Within PBE+D3(BJ), O1-NiO$_2$ (P$\bar{3}$m1) is found to have a lowest optical phonon at the zone centre (negative if imaginary) of 481.1 cm⁻¹.

Within DFT (PBEsol), Hf$_2$CN (C2/m) (uniaxially strained by -1% along [100]) is found to have a lattice constant a of 10.57 Å, a lattice constant b of 3.230 Å, a lattice constant c of 9.132 Å, a density of 13.51 g/cm³, a mean distance to the nearest neighbour of 2.244 Å and a shortest distance from C to its first shell of neighbours of 2.219 Å.

Li$_2$TaSbO$_6$ (R3) was studied in PET-OMat-S (machine-learned potential), where its bulk modulus equals 141 GPa.

TaSiC2 (P63mc) was studied in PET-OMat-S (machine-learned potential), where its shear modulus (Hill average) equals 82.33 GPa, its Young's modulus (Hill average) equals 215.8 GPa, its elastic constant C11 equals 342.4 GPa, its elastic constant C12 equals 122.2 GPa, its elastic constant C13 equals 90.72 GPa and its elastic constant C33 equals 419.9 GPa.